compound; space group; case; functional; remark; result
Sn_6/hydroxylated α-Al₂O₃(0001) with 15.3 μ-OH per nm²; -; most stable flat-lying geometry; r2SCAN+rVV10; the flat form isn't level; "minimum Sn-Sn interatomic distance in the cluster 2.85 Å; shortest distance to a surface O atom 2.46 Å; sum of the Bader charges of the cluster atoms 0.16 e; net Hirshfeld spin moment of the cluster 0.0 Bohr magnetons; cluster–support adhesion energy, E_adh (gas-phase cluster fixed in the adsorbed geometry as reference, positive for binding) 2.23 eV"
bare Cu(111) surface; -; "C atom (in CH3Cl2Si; bonded to 3 H and Si) of reacted SiMeCl3 (split into CH3Cl2Si (on Cu) and Cl (on Cu)), surface concentration Γ = 1.14 nm⁻²"; RPBE ΔSCF on r2SCAN+rVV10 geometries; "not checked against measurements; other products may be lower"; core-level C 1s binding-energy shift (relative to C bonded to 3 H and Si in gaseous SiMeCl3, after adding the adsorbate-free surface's work function) -2.33 eV
β-Si₃N₄(0001) surface with 6.0 NH₂ and 6.0 NH groups per nm²; -; "surface N atom (bonded to H and Si, and to Si of the adsorbate; donating an H bond to N; level with the adsorbate-free surface's top heavy atom) beside the adsorbed product of the step N-H* + SiH2I2 → N-SiH2I* + HI, surface concentration Γ = 0.67 nm⁻²"; r2SCAN ΔSCF on r2SCAN+rVV10 geometries; "its lab check passed, but had no case like this; the product may have lower forms"; "nitrogen 1s ionisation energy referred to the adsorbate-free surface's vacuum level after calibration against a single measured line 401.55 eV; N 1s core-level shift with respect to the substrate line 1.13 eV; N 1s XPS shift due to initial-state effects, measured from the substrate's own peak 0.78 eV; screening component of the substrate-referenced nitrogen 1s binding-energy shift 0.35 eV"
4H-silicon carbide; -; (As_Si + V_C) complex, 4H polytype, charge +2, spin 1/2, on the hexagonal site of C and the hexagonal site of Si, about C3v symmetry, nucleus: C with 4 Si at 1.84 to 1.91 Å, 4.74 Å from the atom with the most spin, mean of 3 alike; DD-PBE0 on HSE06 geometries; -; "carbon-13 contact hyperfine coupling 8.89 MHz; ¹³C anisotropic hyperfine parameter b (A∥ = a + 2b) 3.23 MHz; Voronoi atomic spin population ρ 0.032 electrons"
amorphous mixed oxide of indium, gallium and zinc in the atomic proportions 5:1:6; -; "O atom (bonded to 2 In and 1 Zn; 3.11 Å from the defect) at an O vacancy (charge +2; the missing O was bonded to 4 In; nearest metals In at 1.7 Å, In at 2.1 Å, In at 2.3 Å, In at 2.5 Å and Zn at 3.2 Å)"; LAK on r2SCAN geometries; "such values missed their lab check; a learned potential made the glass; includes a lasting rearrangement of the glass"; NQCC C_Q for ¹⁷O 2.69 MHz
dizirconium silicide; I4/mcm, #140; Zr on Si's site paired with one Si vacancy; r2SCAN + transition-state theory with r2SCAN vibrations; this method missed its lab check on diffusion in compounds; log10 D_d ∥ c (defect diffusivity in cm²/s, T = 300 °C) -20.6
reaction Ru(tmm)(CO)3* → Ru(tmm)(CO)2* + CO* on Ru/Si-terminated CsCl-type RuSi(110); -; tmm: trimethylenemethane; rev-vdW-DF2; "this method missed its lab check; the saddle is mainly another motion than the bond's breaking"; "E_a from the adsorbed reactant 0.79 eV; E_TS relative to the gas-phase reactant 0.32 eV"
c-indium oxide; -; (Mg_In + V_In) complex, charge -1, spin 1/2, on the In site with 6 O at a mean 2.18 Å and the In site with 6 O at a mean 2.19 Å, about C1 symmetry, nucleus: O with 1 O at 1.31 Å and 2 In at 2.42 to 2.49 Å, 1.31 Å from the atom with the most spin; PBEsol on HSE06 geometries; -; "isotropic part of the ¹⁷O hyperfine tensor -23.4 MHz; uniaxial hyperfine constant b of the oxygen-17 nucleus (A∥ = a + 2b) -72.1 MHz; ¹⁷O quadrupolar coupling constant C_Q -13.3 MHz; Voronoi atomic spin population ρ 0.428 electrons"
rutile tin dioxide; -; Si_Sn defect; r2SCAN; -; "r_min(Si–O), charge state q = +1 1.79 Å; Si dopant offset from the lattice site at q = +1 0.14 Å"
the reaction TiCl* → Ti* + Cl* on Si-terminated C49-TiSi2(021) (axes a < c < b); -; -; r2SCAN+rVV10//rev-vdW-DF2; "the same calculation in rev-vdW-DF2 missed its lab check; the surface itself rearranges"; E_a from the adsorbed reactant 1.35 eV
amorphous organosilica (SiCOH) with a quarter of its siloxane linkages replaced by Si-CH₂-Si (represented by Si₃₂C₁₆O₄₈H₃₂); -; one CO molecule, at one cell's bottleneck, in a ring of 8 Si, 2 C and 6 O atoms, centred 2.13 Å from the nearest atom of the undisturbed glass, closest contact O to H 2.21 Å, at the transition state; r2SCAN+rVV10; the glass is a bond-switching model; "maximum guest harmonic frequency in the frozen-host approximation 2160 cm⁻¹; 2nd highest harmonic vibrational wavenumber of the guest in the rigid glass 290 cm⁻¹; 3rd highest harmonic vibrational wavenumber of the guest in the rigid glass 250 cm⁻¹; 4th highest guest harmonic frequency in the frozen-host approximation 210 cm⁻¹; 5th highest guest harmonic frequency in the frozen-host approximation 180 cm⁻¹"
Mo(110) with one threefold-site O atom per two top-layer Mo atoms (2×1 periodicity); -; Hf atom (bonded to 4 F, and to 2 O of the surface) of intact adsorbed HfF4, surface concentration Γ = 0.89 nm⁻²; PBEsol ΔSCF on r2SCAN+rVV10 geometries; "not checked against measurements; less sure for a transition metal in a compound"; XPS chemical shift of Hf 4f7/2 vs. Hf bonded to 4 F in HfF₄(g) (adsorbate-free surface work function added) -2.99 eV
gas-phase reaction ZnCl(NMe2) → Zn(NMe2) + Cl; -; -; a collision-limit estimate on PBE0-D3(BJ); not checked against measurements; "upper limit of log10 k∞ (k∞ in s⁻¹) at 200 °C -31.4; upper limit of log10 k∞ (k∞ in s⁻¹) at 300 °C -22.9; upper limit of log10 k∞ (k∞ in s⁻¹) at 400 °C -16.9"
three-layer MoS₂/WS₂/WS₂ vdW heterostack with MoS₂ at the bottom and stacking order AbA-BaB-AcA; -; stacking sequence read from the bottom up, capital letters denote anions, lattice-matched by strain; rev-vdW-DF2; not checked against measurements; "valence band maximum with respect to the top-surface vacuum level -5.501 eV; vacuum-aligned CBM (top-side vacuum reference) -4.457 eV"
the gas-phase dissociative ionization e⁻ + N2H2 → N2H⁺ + H + 2 e⁻; -; parent molecule: diazene; CCSD(T)//ωB97X-D3(BJ); -; thermodynamic energy threshold E_thr at 0 K 10.84 eV
tungsten; Im3̄m, #229; (Co_W + V_W) complex, minimum-energy geometry along the jump path; r2SCAN; the same calculation in PBEsol missed its lab check; "lowest principal elastic dipole moment (positive sign: defect expands the lattice) -17.7 eV; middle principal value of the elastic dipole tensor P_ij (positive = expands the crystal) -17.7 eV; largest eigenvalue of the defect force-dipole tensor (positive when the defect expands the lattice) -17.4 eV"
water molecule taken up intact or as two OH groups by an amorphous oxide of indium, gallium and zinc in the atomic ratio 1:3:2; -; mean over sites beside voids, Fermi level at the conduction band minimum, against water vapour; HISS; "a learned potential made the glass; not checked against measurements, and a related check on crystals missed; without dispersion"; "formation energy (charge 0, as two hydroxyls) -0.83 eV; formation energy (charge 0, as a whole molecule) -0.33 eV"
m-hafnium oxide; -; (Hᵢ + Hᵢ) complex, charge 0, C1 symmetry, atom: one of the defect's two H, with 1 H and 1 Hf as neighbours; r2SCAN; -; "on-site IFC along the stiffest principal axis (rest of the lattice fixed) 36.1 eV/Å²; second-largest eigenvalue of the single-atom Hessian (all other atoms frozen) 3.97 eV/Å²; lowest eigenvalue of the single-atom Hessian (all other atoms frozen) 0.82 eV/Å²; harmonic zero-point energy difference (H minus D) 72 meV"
reaction Al(Me-amd)(CH3)* → Al(Me-amd)* + CH3* on Ru(10-11); -; Me-amd: N,N'-dimethylacetamidinate; RPBE//rev-vdW-DF2; this method puts whole depositions too far uphill; surface reaction energy ΔE, each adsorbate in its own cell 0.10 eV
amorphous InGaZnO4; -; "Ga atom (with a share of the trapped electrons; neighbours O at 1.85, 1.90 and 1.95 Å; nearest metal In at 2.68 Å; 1.79 Å from the defect) at an O vacancy (charge 0; the missing O was bonded to 1 In, 1 Ga and 2 Zn; nearest metals Ga at 1.8 Å, In at 2.3 Å, Zn at 2.5 Å, Zn at 2.5 Å and Zn at 3.2 Å)"; r2SCAN; "not checked against measurements; a learned potential made the glass; with the core hole its sign may differ"; "initial-state Ga 1s core-level shift (CLS) from the mean Ga binding energy in the defect-free film 0.55 eV; initial-state chemical shift of the Ga 1s XPS binding energy from the same atom's defect-free value 0.48 eV"
amorphous mixed oxide of indium, gallium and zinc in the atomic proportions 4:2:3; -; "O atom (bonded to 2 In and 2 Zn; 2.80 Å from the defect) at an O vacancy (charge 0; the missing O was bonded to 1 In, 1 Ga and 1 Zn; nearest metals In at 1.4 Å, Zn at 1.9 Å, Zn at 2.7 Å, Ga at 3.1 Å and In at 3.4 Å)"; HSE06 on r2SCAN geometries; "such values missed their lab check; a learned potential made the glass"; NQCC C_Q for ¹⁷O 2.52 MHz
amorphous SiO2 with 4.1 OH per nm²; -; "MoO2Br2 adsorbed on a full inhibitor layer of acetic acid (bound by AcOH + OH* → C2H3O2* + H2O; 3.4 per nm²), less one molecule per cell,, 1.45 nm² cell"; r2SCAN+rVV10; "one patch of a glass that a learned potential made; the slab has a lower form"; "shortest distance from the molecule's Mo to the surface's O 2.45 Å; height of the precursor's Mo relative to the undisturbed layer's topmost non-H atom -1.3 Å; Bader net charge of the adsorbate -0.01 e"
gaseous WF3Cl3⁻; -; doublet, anion of: trichlorotrifluorotungsten; ωB97X-D3(BJ); -; "W partial atomic charge (Hirshfeld) 0.57 e; least positive fluorine partial atomic charge (Hirshfeld) -0.27 e; most positive stockholder (Hirshfeld) charge of any F atom -0.21 e; Hirshfeld charge q(Cl) per atom -0.29 e; Hirshfeld N_α − N_β for the W atom 0.77; lowest Hirshfeld spin population (N_α − N_β) on one F atom 0.00"
elementary step acac* + N₂H₄* -> Hacac* + NH₂NH* on the Rh(211) surface; -; Hacac: acetylacetone (enol), acac: acetylacetonate; RPBE//rev-vdW-DF2; not checked against measurements; surface reaction energy ΔE, each adsorbate in its own cell 0.00 eV
Pt(CH₃)₂* fragmentation step giving Pt(CH₃)* + CH₃* on an Pt(111) slab; -; -; RPBE//rev-vdW-DF2; this method puts whole depositions too far uphill; surface reaction energy ΔE, each adsorbate in its own cell 0.06 eV
the reaction HN(CH3)2* → N(CH3)2* + H* on Al/Ni-terminated NiAl(110); -; -; harmonic transition-state theory on r2SCAN+rVV10//rev-vdW-DF2; the same calculation in rev-vdW-DF2 missed its lab check on barriers; "lg(k_fwd/s⁻¹) at 200 °C 3.5; lg(k_fwd/s⁻¹) at 300 °C 5.2; lg(k_fwd/s⁻¹) at 400 °C 6.4; lg(k_rev/s⁻¹) at 300 °C, site-normalised, unit coverages 7.1; log10 of the probability of reaction per surface impingement from the gas at 300 °C -1.8"
gas-phase DEA pathway from ZrCl(OH) to the fragment anion OH⁻ and its neutral counterpart ZrCl; -; -; r2SCAN-D4//ωB97X-D3(BJ); "not checked against measurements; a ground state's spin is unsure"; thermodynamic energy threshold E_thr at 0 K 3.90 eV
Y-doped layered hexagonal Ga₀.₇₅Sc₀.₂₅N (12.5% of cation sites, layers held flat); -; stress-free, Ga₃₀Sc₁₂Y₆N₄₈ SQS supercell, one configuration; r2SCAN+rVV10; -; "CN_eff(Ga) 3.8; mean bond distance of Ga to its bonded neighbours 1.996 Å; CN_eff(Y) 4.8; mean bond distance of Y to its bonded neighbours 2.249 Å; CN_eff(Sc) 4.6; mean bond distance of Sc to its bonded neighbours 2.135 Å"
YPtSn; Pnma, #62; r2SCAN-optimized geometry with lattice parameters b < a < c; HSE06 + Boltzmann transport with a constant relaxation time; "the same calculation in r2SCAN missed its lab check on Hall coefficients for a constant mean free path; a component's sign depends on the scattering that is assumed; so anisotropic that a polycrystal's value can lie far from the mean"; "ordinary Hall coefficient R_0 at 295 K in a weak field parallel to a (negative for electron-like carriers) 8.49 ×10⁻¹⁰ m³/C; weak-field ordinary Hall coefficient at 295 K with the magnetic field along the b axis 0.470 ×10⁻¹⁰ m³/C; normal Hall coefficient at 295 K in a weak magnetic field parallel to c (negative for n-type conduction) 4.60 ×10⁻¹⁰ m³/C; orientationally averaged weak-field ordinary Hall coefficient at 295 K 4.52 ×10⁻¹⁰ m³/C"
gaseous LaH(OMe); -; name: hydrido(methoxo)lanthanum; ωB97M-V//ωB97X-D3(BJ); not checked against measurements; adiabatic ionisation energy 5.08 eV
c-boron nitride; -; Hᵢ defect, net charge -1 per defect, number density 1 x 10^20/cm^3, scattering by free charge carriers excluded; r2SCAN + T-matrix and Boltzmann transport; "this method missed its lab check on dopants that give free carriers; the defect's scattering is probably a little low"; "lattice thermal conductivity suppression (1 − κ_L/κ_L,0) at 300 K 48 %; 1/κ_defective − 1/κ_pristine at 300 K 1.1 m K/kW"
asymmetric 44.4° grain boundary (1 -11 5)/(-1 -1 1) (Σ21) in CsCl-type RhAl; -; -; r2SCAN; -; site-to-nucleus distance of the largest interstitial site 2.22 Å